Simulation summary

| compound | space group | method | strain at the best match to 4H-SiC(0001) that keeps its symmetry [%] | smallest cell that fits 4H-SiC(0001) within 2% [Å²] | strain at the best simple match to 4H-SiC(0001) that keeps its symmetry [%] | strain at the best simple match to 4H-SiC(0001) [%] |
|---|---|---|---|---|---|---|
| trigonal Hf₃Rh₂C₂ | P3̄m1, #164 | r2SCAN meta-GGA | 4.1 | 107 | 4.1 | 4.1 |